DFT results

Within HSE06 on r2SCAN geometries, a Zn atom (neighbours O at 1.90, 1.93 and 1.96 Å; nearest metal Zn at 2.83 Å; 2.27 Å from the defect) at an O vacancy (charge +2; the missing O was bonded to 1 In and 3 Zn; nearest metals Zn at 2.1 Å, In at 2.2 Å, Zn at 2.3 Å, Zn at 2.4 Å and In at 3.4 Å) in non-crystalline In-Zn oxide of metal composition In:Zn = 1:3 (remark: such values missed their lab check; a learned potential made the glass; includes a lasting rearrangement of the glass) is found to have a ⁶⁷Zn quadrupole coupling constant (C_Q) of 49.3 MHz and an electric-field-gradient (EFG) asymmetry η of 0.20.
Within CCSD(T)//ωB97X-D3(BJ), the gas-phase dissociative electron attachment e⁻ + SbH2(NHMe) → SbH2⁻ + NHMe (remark: not checked against measurements) is found to have a 0 K thermochemical threshold energy of 1.00 eV.
The etch step (*N)2(*NH)SiF + CH2F2(g) → (*N)2SiF2 + *NH(CH2F) (CH2F2 breaking the Si-N back bond (to *NH)) on β-Si3N4(0001) with 6.0 NH2 and 6.0 NH per nm² (1.50 nm² cell) was studied in HSE06-D3(BJ)//r2SCAN+rVV10 (remark: r2SCAN+rVV10 missed its lab check on barriers; other bonds change too), where its energy barrier for the back reaction equals 2.14 eV.
gaseous MoCp⁺ (triplet, cation of: (cyclopentadienyl)molybdenum) was studied in r2SCAN-D4//ωB97X-D3(BJ), where its electronic energy of the quintet relative to the triplet equals 0.17 eV.
A neutral C atom on Si's site in clean Si(001)-2×1, strained by −1.5% in its plane (2.29 nm² cell) was studied in HSE06-D3(BJ)//r2SCAN+rVV10 (remark: its k-points omit Γ, so the gap may be too wide), where its calculated gap of the thin slab with its surface states (with C in the sixth atomic layer) equals 1.02 eV, its highest occupied level of the slab (with C in the sixth atomic layer, relative to vacuum) equals -5.49 eV, its lowest unoccupied level of the slab (with C in the sixth atomic layer, relative to vacuum) equals -4.46 eV, its calculated gap of the thin slab with its surface states (with C in the ninth atomic layer) equals 1.03 eV, its highest occupied level of the slab (with C in the ninth atomic layer, relative to vacuum) equals -5.49 eV and its lowest unoccupied level of the slab (with C in the ninth atomic layer, relative to vacuum) equals -4.46 eV.
Within PBE0-D3(BJ)//ωB97X-D3(BJ), the electron-induced heterolytic cleavage WOBr2 → WOBr⁺ + Br⁻ in the gas phase (remark: not checked against measurements; a ground state's spin is unsure) is found to have a 0 K thermochemical threshold energy of 9.18 eV.
Within HSE06-D3(BJ)//r2SCAN+rVV10, the reaction S-H* + HfCl4 → S-HfCl3* + HCl (first ligand exchange) on germanium (100)-(2×1) surface passivated with one SH and one H per dimer, SH groups in a line on one side of the dimer row (1.28 nm² cell) (remark: r2SCAN+rVV10 missed its lab check on barriers; no saddle was found) is found to have a ΔE‡ (from the adsorbed state) of 1.04 eV and a maximum uphill energy along the full pathway through desorption, from any state to any later one of 1.04 eV.
Within r2SCAN+rVV10//rev-vdW-DF2, SiBr2Cl2/C49-TiSi2(021) (Si-terminated, a < c < b) (remark: the same calculation in rev-vdW-DF2 missed its lab check) is found to have a chemisorption or physisorption energy (negative if bound) of -0.42 eV and an energy of formation from HCl(g), SiH4(g), HBr(g) and H2(g) of -3.63 eV.
Within PBE0-D3(BJ)//ωB97X-D3(BJ), gaseous RuFCl3⁺ (doublet, cation of: trichlorofluororuthenium) is found to have an E_elec(S = 3/2) − E_elec(S = 1/2) of 0.17 eV.
cyclo[CCCH2CH2CH(O)CHCH2CH2]* → cyclo[CCCH2CH2CCH(O)CH2CH2]* + H* on Ir(211) was studied in rev-vdW-DF2, where its carbon-hydrogen distance in the activated complex (bond being broken) equals 1.44 Å, its TS imaginary mode frequency with a frozen slab (absolute value) equals 654 cm-1, its q_ads(TS), net Bader charge equals -0.79 e and its ZPE correction to the forward barrier equals -0.19 eV.
Within transition-state theory on HSE06-D3(BJ)//r2SCAN+rVV10, SiH4 adsorbed on amorphous HfO2 with 6.7 OH per nm² (1.19 nm² cell) (remark: not checked against measurements; one patch of a glass that a learned potential made) is found to have an Arrhenius activation energy for molecular desorption (250 °C) of 0.39 eV, a log10 of the molecular desorption rate constant in s⁻¹ at 150 °C of 9.5, a log10 of the molecular desorption rate constant in s⁻¹ at 250 °C of 10.5, a log10 of the molecular desorption rate constant in s⁻¹ at 350 °C of 11.1 and a log10 of the molecular desorption rate constant in s⁻¹ at 450 °C of 11.5.
An In atom (bonded to 5 O; 3.34 Å from the defect) at an O vacancy (charge +2; the missing O was bonded to 1 In and 2 Ga; nearest metals In at 2.2 Å, Ga at 2.7 Å, Ga at 2.8 Å, In at 3.3 Å and Ga at 3.5 Å) in a-InGaZnO (In:Ga:Zn = 1:4:1) was studied in HSE06 on r2SCAN geometries (remark: such values missed their lab check, which had only other elements; a learned potential made the glass), where its indium-115 quadrupolar coupling C_Q equals -204 MHz.
Within HSE06-D3(BJ)//r2SCAN+rVV10, the reaction O-H* + TiCl4 → O-TiCl3* + HCl (first ligand exchange) on hydroxylated wurtzite ZnO(10-10), with 3.0 terminal OH, 3.0 bridging OH and 3.0 H2O per nm² (1.34 nm² cell) (remark: r2SCAN+rVV10 missed its lab check on barriers; a lower path may exist; other bonds change too) is found to have a ΔE‡ (from the adsorbed state) of 0.94 eV, an apparent activation energy (TS relative to the separated reactants) of -0.75 eV, a barrier for the back reaction of the adsorbed products of 0.80 eV and a maximum uphill energy along the full pathway through desorption, from any state to any later one of 0.94 eV.
A Mn-on-Ga substitution (MnGa) in monoclinic InGaZnO4 [P2/m, No. 10] (with its cations ordered, net spin 3 μB at charge +1 and 4 μB at charge 0) was studied in HISS (remark: this method missed its lab check), where its (+1/0) level relative to the valence band maximum equals 1.17 eV and its (+1/0) level's depth below the conduction band minimum equals 2.88 eV.
Within r2SCAN, an interstitial O2 molecule in amorphous In-Zn oxide (In:Zn = 1:2) (charge -2, as a peroxide ion, with O bonded to In at 2.21 Å, In at 2.27 Å, Zn at 2.45 Å, and O bonded to Zn at 2.10 Å, In at 2.30 Å, In at 2.34 Å) (remark: a learned potential made the glass) is found to have an O–O bond distance of 1.475 Å, a highest harmonic LVM wavenumber of the defect in a rigid host of 882 cm-1 and a Bader charge averaged over those O atoms of -0.71 e.
the dissociation of an isolated TaF5(OH2) molecule into TaF4(OH2) and F⁻ upon capture of a free electron was studied in r2SCAN-D4//ωB97X-D3(BJ) (remark: not checked against measurements), where its 0 K thermochemical threshold energy equals 3.07 eV.
The N–vacancy complex (NO–VGa) in β-Ga2O3 (in its lowest form at each charge) was studied in HSE06 (remark: not checked against measurements), where its defect relaxation volume in charge state +3 at EF = E_VBM equals -0.1 Å^3 and its charge-state +3 relaxation volume, Fermi level pinned to the conduction band edge equals 22.1 Å^3.
Within HSE06, a Si-on-O substitution (SiO) in monoclinic HfZrO4 [P2_1, No. 4] (an ordered alloy, on the 2a site with 2 Zr + 1 Hf + 1 O neighbours at a mean 2.21 Å) is found to have a shortest Si–O bond length, q = 0 of 1.79 Å, a Si off-site displacement, q = 0 of 0.91 Å, a shortest Si–Zr bond length, q = -2 of 2.39 Å and a Si off-site displacement, q = -2 of 0.78 Å.
Within rev-vdW-DF2, SiH3SiH2 adsorbed on Sc/Si-terminated ScSi(010) (axes c < a < b) (remark: this method missed its lab check) is found to have a formation energy w.r.t. SiH4(g) + H2(g) of -1.70 eV.
Within r2SCAN, antipolar orthorhombic (Pbca) Hf0.5Zr0.5O2 with Gd on 6.25% of the cation sites and compensating vacancies on 1.56% of the O sites (clamped to the polar phase's (111) plane at +2% biaxial strain, in its own lowest orientation, one quasi-random Hf15Zr15Gd2O63 cell) (remark: not checked against measurements) is found to have a ΔE relative to the polar Pca2_1 film of -5.2 meV per formula unit.
Within r2SCAN on r2SCAN+rVV10 geometries, a Si atom (in Cl5Si2; bonded to 3 Cl and Si) of reacted Si2Cl6 (split into Cl5Si2 (on Ni) and Cl (on Al and Ni)) on bare NiAl(110) surface (coverage 1.08 per nm²) (remark: other products may be lower) is found to have a ground-state q_Bader(Si) of 2.05 e, a final-state partial charge on Si from Bader analysis, including the charge of the core hole of 1.30 e and a core-hole-induced increase in the adsorbate's Bader electron count (overestimates CT) of 0.73.
An Y-on-Al substitution (YAl) in alpha-Al2O3 (net spin 1 μB at charge +1 and 0 μB at charge 0) was studied in HSE06, where its configuration coordinate displacement ΔQ for the +1/0 transition equals 2.00 amu^½ Å and its ΔR_max between charge states +1 and 0 equals 0.18 Å.
polar orthorhombic (Pca21) Hf0.5Zr0.5O2 with La on 3.12% of the cation sites and Ta on 3.12% of the cation sites (stress-free, one quasi-random Hf15Zr15LaTaO64 cell) was studied in r2SCAN+rVV10, where its ECN(La) equals 6.8, its mean bond length at La sites equals 2.364 Å, its ECN(Hf) equals 6.7, its mean bond length at Hf sites equals 2.134 Å, its ECN(Zr) equals 6.7 and its mean bond length at Zr sites equals 2.145 Å.
Within PBEsol (partly with r2SCAN force constants) + T-matrix and Boltzmann transport, Au on C's site in C [Fd-3m] (charge -1, 2 unpaired electrons, no free-carrier scattering, 1e20 defects/cm³, 300 K, relaxation-time approximation) (remark: the same calculation in r2SCAN missed its lab check on dopants that give free carriers; leaves out scattering by the defect's spin or reorientation; rough, as its spin state depends on the k-points) is found to have a frequency below which phonons contribute 50% of κL of 17 THz and a phonon mean free path (MFP) at which cumulative κ reaches 50% of the total of 62 nm.
Within ωB97X-D3(BJ), gaseous SOF (name: fluorooxosulfur) is found to have a S partial atomic charge (Hirshfeld) of 0.36 e, an O partial atomic charge (Hirshfeld) of -0.24 e, a F partial atomic charge (Hirshfeld) of -0.12 e, a spin population (Hirshfeld) of the sulfur atom of 0.59, a spin population (Hirshfeld) of the oxygen atom of 0.35 and a spin population (Hirshfeld) of the fluorine atom of 0.07.
Within G0W0@PBEsol on r2SCAN+rVV10 geometries, r-TiO2 (rutile phase) ((101) film at -1% biaxial strain, space group P21/c) (remark: not checked against measurements) is found to have a calculated Eg of 3.55 eV.
Within r2SCAN-D4//ωB97X-D3(BJ), gaseous Rh(MeCp)(C2H4) (name: (ethylene)(methylcyclopentadienyl)rhodium) (remark: not checked against measurements) is found to have a vertical IE of 6.67 eV, an adiabatic IE of 6.43 eV, a vertical electron affinity EA_v of 0.59 eV, an adiabatic electron affinity Eea of 0.97 eV and a vertical detachment energy of the anion of 1.32 eV.
Within PW6B95-D3(BJ)//ωB97X-D3(BJ) (ωB97X-V for some structures), the reactant complex of the gas-phase oxidative addition Ru(cymene) + HI → RuH(cymene)I (triplet; cymene: p-cymene) (remark: not checked against measurements) is found to have an enthalpy relative to the separated reactants at 298 K of -77.2 kJ mol⁻¹.
Within LAK, oxygen vacancy in TaN(001)/a-HfO2/TaN(001) stack with oxygen content raised by 4.8 atoms per nm² (4.1 Å from the electrode's outer plane at interface 1, in the amorphous HfO2, at a site bonded to 3 Hf, 8.0×10¹³ per cm²) (remark: one site in one model; includes a wider rearrangement of the stack; not checked against measurements) is found to have a ΔEf at the gate-electrode Fermi level, O2 molecules as reference of 5.92 eV, an energy cost of moving oxygen from this site into an existing nitrogen vacancy in the electrode (negative when favourable) of 4.28 eV and an O transfer energy from this site to the nearer interface (negative = favourable) of 2.53 eV.
Within r2SCAN+rVV10, an O atom (bonded to C and Si, and to 2 Mo of the surface) of intact adsorbed Si(OEt)4 on pristine molybdenum (110) substrate (coverage 0.89 per nm²) (remark: partly dissociated, with a bond stretched by over 18%) is found to have a d(O–C) of 1.46 Å, a d(O–Si) of 1.94 Å, a shortest O–Mo_surf bond distance of 2.21 Å, a longest O–Mo bond length to the surface of 2.38 Å and a height above the topmost non-hydrogen atom of the adsorbate-free surface of 1.9 Å.
Within r2SCAN, a Zn atom (bonded to 4 O; 3.03 Å from the defect) at an O vacancy (charge +2; the missing O was bonded to 1 In, 1 Ga and 2 Zn; nearest metals Ga at 1.9 Å, In at 2.4 Å, Zn at 2.4 Å, Zn at 2.9 Å and Zn at 3.0 Å) in a-InGaZnO (In:Ga:Zn = 3:1:2) (remark: such values missed their lab check; a learned potential made the glass; includes a lasting rearrangement of the glass) is found to have a ⁶⁷Zn quadrupole coupling constant (C_Q) of 24.6 MHz and an electric-field-gradient (EFG) asymmetry η of 0.41.
Within DD-RSH-CAM, a P-on-Mo substitution (PMo) in 3R-MoS2 (remark: this method missed its lab check) is found to have a (0/-1) level relative to the valence band maximum of 0.23 eV and a (0/-1) level's depth below the conduction band minimum of 1.15 eV.